Simulation summary

Calculations on a F interstitial defect in cubic scandium oxide (Ia3̄, No. 206) with DD-RSH-CAM (remark: the guest may have taken a host atom's site; this charge state isn't settled) yield a shortest F–Sc separation, defect charge +3 of 2.12 Å.